Relaxed structures from a DFT study of interstitial O near the interface of amorphous HfO2 on amorphous InGa3Zn2O8

They can include metastable forms and reference structures, such as a clean host or a free molecule. Learned potentials proposed many of the starting structures, and made any amorphous part.

A periodic cell (Ga60Hf80In20O321Zn40, charge +1, net moment 1 μB), relaxed in HSE06:
521
Lattice="11 11 0 -11 11 0 0 0 25.96" pbc="T T T"
O -4.706 8.389 0.005
O 6.243 8.43 0.017
Ga 0.881 4.868 0.181
Ga 0.861 15.828 0.15
O 0.653 1.346 0.394
O 0.643 12.336 0.393
Ga -9.202 9.348 0.559
Ga 1.806 9.384 0.561
O 4.492 5.76 0.741
O -6.709 10.988 0.656
O 4.295 10.992 0.664
O 4.529 16.743 0.728
O 0.517 8.09 0.829
O -0.725 5.863 0.94
O -7.56 8.457 0.894
O 3.431 8.47 0.918
O -0.717 16.826 0.916
O 0.463 19.099 0.862
Zn -6.233 12.893 0.989
Zn 4.777 12.886 1.004
In -1.227 2.436 1.12
In -1.245 13.447 1.093
O 7.738 9.945 1.295
O -3.285 9.982 1.287
O 1.83 16.504 1.631
O 1.822 5.517 1.676
O -3.809 5.859 1.717
Zn 7.314 11.83 1.699
Zn -3.705 11.866 1.694
O -3.826 16.848 1.696
Zn -3.917 7.974 1.784
Zn 7.07 7.963 1.768
In -1.222 9.821 1.839
In -1.2 20.783 1.823
O -9.941 10.371 1.949
O 1.025 10.373 1.956
Ga -6.505 9.776 2.09
Ga 4.497 9.772 2.09
Ga -9.585 12.286 2.147
Ga 1.401 12.292 2.145
O -4.783 13.628 2.136
O 6.23 13.613 2.147
Zn -5.312 15.59 2.07
Zn 5.718 15.57 2.087
O -7.839 13.026 2.193
O 3.15 13.027 2.184
Ga 0.518 17.758 2.249
Ga 0.5 6.781 2.263
O 0.602 3.019 2.409
O -1.976 7.804 2.352
O 0.585 14.028 2.382
In 3.472 17.758 2.43
O -2.001 18.752 2.356
Ga -2.101 5.608 2.54
In 3.452 6.772 2.462
O 9.358 11.844 2.476
O -1.658 11.871 2.469
O -2.096 14.738 2.537
Ga -2.115 16.629 2.535
O -2.087 3.724 2.557
Zn 2.619 3.842 2.713
Zn 2.614 14.846 2.684
O -5.785 8.077 2.85
O 5.206 8.077 2.866
O 5.78 11.041 2.971
O -5.229 11.053 2.974
O 1.734 18.838 3.125
O 1.704 7.855 3.152
O 4.22 4.919 3.38
O 4.223 15.91 3.359
O -0.407 5.787 3.544
O -7.653 10.158 3.48
O 3.334 10.174 3.469
O -0.407 16.795 3.532
Zn -3.455 13.9 3.608
Zn 7.566 13.855 3.622
Ga -9.485 9.643 3.723
Ga 1.504 9.659 3.735
Zn -6.953 12.004 3.712
Zn 4.055 12.009 3.699
Ga 0.159 4.064 3.895
Ga 0.146 15.068 3.873
O -0.724 9.654 3.993
O -0.71 20.619 3.966
O -9.831 11.738 4.085
O 1.154 11.758 4.08
O -2.808 6.055 4.3
O -2.811 17.035 4.314
In -1.966 7.967 4.497
Ga -4.269 10.645 4.463
Ga 6.742 10.64 4.463
In -0.933 11.798 4.507
In 10.081 11.77 4.501
O 1.883 15.28 4.545
In -1.965 18.95 4.497
O 1.89 4.275 4.578
Ga -5.573 7.869 4.702
Ga 5.426 7.881 4.716
O -3.925 8.881 4.677
O 7.081 8.877 4.688
O 3.454 6.909 4.89
O -2.995 11.958 4.94
O 8.015 11.955 4.938
O 3.468 17.898 4.878
O -0.75 2.941 5.032
O -0.772 13.97 5.024
O -4.394 14.563 5.104
O 6.612 14.566 5.087
Ga 3.448 16.053 5.141
Ga 3.448 5.067 5.17
O -7.325 12.946 5.288
O 3.681 12.967 5.264
Ga -3.781 5.193 5.549
O 1.598 9.312 5.592
Ga -3.8 16.197 5.562
O 1.594 20.289 5.575
O -5.111 6.427 5.703
O 5.872 6.433 5.714
O -5.151 11.224 5.972
O 5.851 11.232 5.959
In -9.108 12.238 6.019
In 1.897 12.261 5.997
Ga 2.742 8.032 6.134
Zn 5.07 13.906 6.147
Ga 2.75 19.024 6.115
Zn -5.952 13.915 6.163
O -6.441 8.686 6.335
O 4.556 8.698 6.348
O -1.282 7.901 6.452
O -1.291 18.899 6.458
O -0.215 0.308 6.561
O -0.221 11.34 6.571
Zn -0.013 9.336 6.68
Ga -3.59 12.109 6.749
Zn 0.001 20.308 6.688
Ga -0.561 3.383 6.797
O 4.056 4.531 6.849
Ga 7.415 12.103 6.755
Ga -0.57 14.416 6.789
O 4.062 15.525 6.815
Ga -6.28 10.37 7.108
Ga 4.722 10.392 7.106
O 1.036 2.616 7.326
O -0.46 5.133 7.255
O -3.059 5.177 7.272
O 1.046 13.666 7.273
O -3.113 16.217 7.303
O -0.514 16.154 7.301
Zn -5.353 7.227 7.398
Zn 5.632 7.227 7.415
O -7.996 10.988 7.39
O 3.012 11.029 7.377
O -1.928 2.324 7.566
Ga -1.882 6.601 7.604
O -4.712 13.323 7.571
O 6.292 13.32 7.571
O -1.936 13.355 7.563
Ga -1.94 17.649 7.641
O 2.042 7.414 7.713
O 2.024 18.445 7.7
O -2.732 10.782 7.782
O 8.269 10.768 7.778
Zn 0.931 5.868 8.242
O -3.618 7.638 8.201
O 7.363 7.689 8.213
Ga 9.879 11.643 8.185
Ga -1.134 11.679 8.19
Zn 0.877 16.933 8.247
O -5.254 10.388 8.619
O 5.736 10.451 8.621
In -3.33 3.59 8.667
O 0.409 9.779 8.651
In -3.344 14.613 8.665
Ga 4.215 15.672 8.729
O 0.385 20.789 8.675
Ga 4.182 4.656 8.787
Ga -3.567 9.401 8.822
O 4.521 6.646 8.896
O -6.473 6.654 8.876
Ga 7.39 9.443 8.853
Ga -8.824 10.321 8.9
Ga 2.182 10.34 8.874
Zn 1.771 2.617 9.028
Zn 1.82 13.631 8.953
O -0.796 6.848 9.195
Zn -5.563 12.529 9.183
Zn 5.417 12.562 9.214
O -7.239 13.86 9.178
O 3.768 13.906 9.182
O -0.847 17.906 9.229
Ga 2.83 18.399 9.431
Ga 2.823 7.39 9.46
O 5.999 15.627 9.546
O 2.359 5.447 9.594
O -7.561 9.173 9.595
O 3.43 9.183 9.578
O -5.007 15.622 9.62
O 2.349 16.492 9.557
O 1.916 11.782 9.943
Ga -0.279 8.646 9.976
O -2.056 9.246 10.038
O -9.046 11.751 9.988
O -1.119 12.032 10.022
O 9.889 11.992 10.017
Ga -0.327 19.682 10.016
O 8.892 9.366 10.123
O 7.151 13.039 10.081
O -3.841 13.051 10.064
In -4.718 6.62 10.184
In 6.233 6.654 10.222
O -2.15 4.12 10.444
O -4.585 8.808 10.47
O 6.336 8.851 10.482
O -2.152 15.14 10.46
O 1.327 7.82 10.624
O 1.317 18.817 10.609
Ga -1.445 5.822 10.652
Ga -6.139 9.884 10.664
Ga 4.796 9.927 10.697
O 1.136 14.193 10.662
Ga -1.516 16.881 10.715
O 1.121 3.118 10.763
O -6.155 11.709 10.815
O 4.74 11.748 10.821
Ga 8.29 11.922 10.988
Ga -2.722 11.96 11.015
O -2.872 6.796 11.125
Zn -10.539 11.421 11.116
Zn 0.493 11.355 11.122
O -2.916 17.924 11.084
In -7.702 12.985 11.238
In 3.204 13.019 11.263
Ga 1.806 15.873 11.296
Ga 1.826 4.787 11.387
Zn -3.889 14.468 11.535
Ga -3.024 8.707 11.607
Zn 7.222 14.451 11.557
O 3.511 4.018 11.723
O -0.029 5.292 11.676
Ga 7.874 8.835 11.657
O -0.052 16.34 11.668
O -0.007 9.556 11.835
In -0.685 14.105 11.785
O 3.406 15.023 11.794
O 0.039 20.569 11.845
O -5.907 6.603 11.9
O 5.01 6.68 11.905
In -0.73 3.12 12.024
O -3.061 10.581 12.168
O 7.608 10.7 12.178
O -6.446 9.379 12.391
O 4.415 9.437 12.415
Ga 1.056 8.046 12.521
O 8.352 13.075 12.489
Ga 1.102 19.027 12.494
Ga 4.666 5.07 12.603
O -2.894 13.061 12.553
Ga 4.692 15.998 12.575
O -0.262 12.238 12.669
O -0.047 1.251 12.797
O 2.079 6.33 12.848
O 2.076 17.283 12.833
O -8.225 11.925 12.938
O 2.499 11.988 12.91
O 6.126 14.938 12.981
O -4.819 15.135 13.015
Zn -1.169 10.491 13.132
Zn -5.289 8.038 13.17
Zn 5.601 8.117 13.177
O -2.341 16.381 13.203
O 1.244 3.678 13.341
O -3.389 8.196 13.319
O 7.516 8.259 13.342
O 0.871 14.628 13.311
O -0.467 7.346 13.385
Zn 10.364 10.387 13.463
O -0.412 18.375 13.451
Zn -7.56 10.2 13.62
Zn 3.276 10.316 13.585
O -1.738 15.29 13.622
O -1.324 4.177 13.795
Hf 0.232 5.488 13.861
Hf 0.339 16.502 13.872
Hf 7.38 11.799 14.047
O 2.102 19.591 14.033
Hf 1.492 1.892 14.108
O 1.997 8.653 14.095
Hf -3.779 11.884 14.128
Hf 1.204 12.828 14.22
O 4.322 16.21 14.427
Zn -2.183 18.323 14.42
O 4.283 5.241 14.455
Zn -2.117 7.402 14.527
Hf 3.121 6.937 14.715
O -2.245 10.696 14.726
O 8.89 10.683 14.678
O -5.497 13.02 14.699
Hf 3.216 17.935 14.719
O 5.622 12.883 14.838
O -6.056 7.934 14.956
O 4.9 7.896 14.978
O -10.501 10.784 15.073
Hf 5.723 14.908 15.08
Hf -5.257 15.002 15.091
O 6.206 10.474 15.25
O 0.475 11.061 15.217
O -5 10.613 15.279
O 8.392 13.108 15.318
O -0.467 13.441 15.297
O 1.637 5.653 15.359
O 1.704 16.689 15.35
O -7.766 10.528 15.526
O 3.174 10.648 15.492
O -2.946 13.106 15.477
O -8.099 13.363 15.549
O -3.688 4.975 15.566
O -0.941 5.904 15.611
O 2.445 13.597 15.559
O -0.827 16.669 15.598
O 0.263 2.219 15.723
O -3.652 15.987 15.706
Hf -1.862 4.029 15.8
Hf -1.821 14.9 15.963
Hf -1.289 11.812 16.101
Hf 9.879 11.818 16.088
Hf -6.503 11.947 16.149
O -2.948 18.793 16.142
O -3.074 7.859 16.157
Hf 1.476 9.527 16.165
Hf 1.538 20.431 16.177
Hf 4.788 11.58 16.271
Hf 6.238 8.704 16.382
Hf -4.854 8.861 16.432
O 2.639 7.683 16.585
O 2.719 18.685 16.596
O -0.044 8.088 16.681
O -0.008 19.005 16.729
O -0.057 4.109 17.078
Hf 0.661 6.191 17.058
O 5.394 14.945 17.06
O -5.619 14.954 17.08
Hf 0.719 17.123 17.096
Hf 1.76 2.964 17.164
O 0.119 14.95 17.174
Hf 2.005 14.052 17.387
O -5.53 7.186 17.549
O -0.835 10.343 17.479
O 10.091 10.347 17.493
O 5.524 7.171 17.596
O 4.879 9.787 17.587
O -5.114 12.189 17.616
O -2.569 4.275 17.707
Hf -1.881 8.478 17.728
O 6.141 12.181 17.664
Hf -4.16 5.62 17.783
O -3.496 9.736 17.846
O -2.471 15.238 17.798
Hf -4.122 16.554 17.827
Hf -1.843 19.434 17.78
O -1.507 1.833 17.857
O 7.461 9.573 17.946
O -6.063 9.7 17.931
O 2.2 9.98 17.917
O -8.862 10.086 17.897
O -1.472 12.804 17.91
O 3.634 12.793 17.855
O -7.557 12.872 17.928
O 2.159 4.806 17.996
O 2.3 15.959 18.034
Hf -7.317 8.075 18.448
Hf 3.661 8.089 18.391
O 0.982 1.712 18.548
O 1.137 12.63 18.521
O -2.768 6.848 18.678
O -2.736 17.779 18.71
Hf -5.752 13.804 18.814
Hf 5.379 13.803 18.812
Hf -0.971 3.654 18.904
O -0.245 5.772 18.908
O -0.209 16.708 18.934
O 1.677 7.513 19.006
Hf -0.864 14.577 18.986
O 1.672 18.521 19.023
Hf -4.578 10.942 19.213
Hf -0.853 11.35 19.238
Hf 10.159 11.457 19.209
Hf 6.565 10.963 19.276
Hf 2.772 11.417 19.308
Hf -8.324 11.468 19.35
O 6.098 15.766 19.412
O -0.869 8.443 19.534
O -4.824 15.665 19.477
O 3.843 6.41 19.623
O -0.852 19.37 19.577
O 3.859 17.479 19.718
O -4.092 13.05 19.789
Hf 1.785 5.61 19.898
O 7.008 13.092 19.853
O 3.45 9.403 20.034
O -6.382 11.928 20.003
O 4.742 11.901 19.965
Hf 1.815 16.648 19.964
O -7.726 9.428 20.099
O -2.603 10.784 20.088
O 8.468 10.791 20.121
O 0.856 10.738 20.194
O -10.205 10.755 20.188
O 0.889 14.809 20.246
O 0.728 3.891 20.301
O -2.146 4.537 20.262
Hf -1.544 6.5 20.441
O -0.983 12.999 20.446
O -6.806 14.444 20.449
O 4.254 14.407 20.422
O -2.049 15.456 20.367
O -1.129 2.089 20.457
Hf 0.937 8.735 20.521
Hf -1.522 17.467 20.476
Hf 0.964 19.757 20.552
O 6.228 9.748 20.927
O -4.845 9.757 20.926
O 2.48 12.52 21.098
O -8.66 12.618 21.126
Hf 4.716 5.337 21.185
Hf 4.775 16.309 21.177
O 0.402 6.784 21.277
O -2.931 7.691 21.322
Hf -3.5 14.304 21.253
Hf 7.668 14.264 21.338
O 0.427 17.74 21.297
O -2.907 18.669 21.347
Hf 0.685 13.204 21.507
Hf 0.545 2.317 21.558
O 2.658 5.602 21.729
Hf -2.89 9.636 21.794
Hf 8.172 9.613 21.817
O 2.692 16.568 21.772
Hf -6.614 9.039 21.867
Hf 4.446 9.053 21.86
O -0.726 9.465 21.921
O -4.342 4.904 21.985
O -5.685 7.174 22.018
O 5.298 7.186 22.001
Hf -6.817 13.009 22.012
Hf 4.29 12.994 22.006
O -4.393 15.941 22.011
O -0.666 20.431 21.966
O 2.321 8.439 22.087
O 2.307 19.406 22.142
O -1.865 5.704 22.467
O -6.783 10.957 22.524
O 4.326 10.963 22.535
O 6.286 13.143 22.534
O -4.812 13.163 22.503
O -1.875 16.74 22.558
Hf -3.755 6.682 22.945
O -2.345 13.79 22.857
O -6.787 14.978 22.906
O 4.28 14.951 22.897
O -2.245 2.812 22.973
Hf -3.769 17.702 22.981
O 0.49 3.498 23.145
Hf 1.656 6.786 23.064
O 0.524 14.412 23.081
Hf 1.654 17.746 23.097
O 0.439 0.949 23.248
O 0.476 11.901 23.215
O 7.135 8.755 23.439
O -3.804 8.716 23.475
O 8.721 10.723 23.495
O -2.32 10.754 23.479
Hf -0.337 10.147 23.729
Hf -1.294 15.271 23.773
Hf -0.276 21.141 23.773
Hf -1.328 4.406 23.895
O 0.364 8.224 23.962
O -6.72 8.919 24.014
O 4.255 8.918 24.013
O -7.832 12.707 24.029
O 3.201 12.697 23.998
O 0.391 19.19 24.003
O 3.106 6.363 24.397
Hf -3.905 13.23 24.392
Hf 7.13 13.216 24.448
O 3.116 17.344 24.423
O 0.329 5.81 24.508
O -5.197 5.967 24.465
O 5.786 5.98 24.484
O 0.298 16.759 24.478
Hf -7.074 10.855 24.559
Hf 3.966 10.854 24.565
Hf 1.275 2.197 24.681
O -2.505 6.605 24.724
O -4.916 11.323 24.683
O 6.122 11.314 24.729
Hf 1.307 13.137 24.672
Hf 4.147 4.498 24.784
Hf 4.158 15.475 24.777
O -2.611 17.809 24.796
O -2.973 3.969 25.043
O -9.084 10.287 24.96
O 1.95 10.335 24.976
O -2.948 14.988 24.958
Hf 7.526 9.921 25.129
Hf -3.499 9.954 25.129
Hf -0.789 7.374 25.39
Hf -6.356 7.454 25.358
Hf 4.617 7.465 25.375
O -5.568 14.024 25.403
O 5.429 14.006 25.417
O 2.336 14.805 25.445
Hf -0.803 18.336 25.383
O -0.315 3.514 25.549
O 2.341 3.833 25.479
O -1.392 9.419 25.488
O -0.319 14.462 25.486
O -1.357 20.426 25.501
Zn -3.777 5.523 25.811
Zn -3.741 16.513 25.789
O 8.252 12.335 25.912
O -2.787 12.356 25.88
